When CdNi(CN)4 (Immm) is calculated with DFT (r2SCAN), the magnetic moment is 0.00 μB/atom.
When SrMnO2 (I-42d) is calculated with r2SCAN+U, the magnetic moment is 0.00 μB/atom.
We ran DFT (PBE) on Sm2MgSi2 (P4/mbm) (remark: 4f moments left out) and found that its magnetic moment is 0.00 μB/atom.
We ran DFT (PBE) on TlBr2 (I41/a, No. 88) and found that its magnetic moment is 0.00 μB/atom.
We ran DFT (r2SCAN) on CuAu-ordered CuAlSe2 (P-4m2) and found that its magnetic moment is 0.00 μB/atom.
We ran DFT (PBE) on Ruddlesden–Popper Co3La4O10 (I4/mmm, No. 139) and found that its magnetic moment is 0.00 μB/atom.
We ran r2SCAN+rVV10 on CuBi2CsS4 (P-3m1, No. 164) and found that its magnetic moment is 0.00 μB/atom.
Experimentally, GaMn3 (I4/mmm) has a saturation moment per atom of 0.25 μB (tetragonal D0_22, approximate value). We ran DFT (r2SCAN) on D022-GaMn3 and found that its magnetic moment is 0.50 μB/atom.